{"formula": "a-InGaZnO₄ functionalized with OH at 6.9 groups/nm²", "case": "O atom (in H3OSi; bonded to H and Si; accepting an H bond from O, donating an H bond to O) of the adsorbed product of the step O-SiH3* + H2O → O-SiH2(OH)* + H2 (earlier: SiH3(NiPr2) binds at O-H and loses NiPr2 as HNiPr2), surface coverage 0.86 nm⁻²", "xc": "r2SCAN ΔSCF on r2SCAN+rVV10 geometries", "remark": "not checked against measurements; one small patch, and a learned potential made the glass; the surface is metastable, as it has a lower form; the product may have lower forms", "O 1s binding energy shift relative to O bonded to 2 H in gas-phase H₂O [eV]": -3.36, "initial-state O 1s chemical shift referenced to O bonded to 2 H atoms in the free H₂O molecule [eV]": -0.67, "screening term in ΔEB(O 1s) relative to O bound to 2 H in H₂O(g) [eV]": -2.69}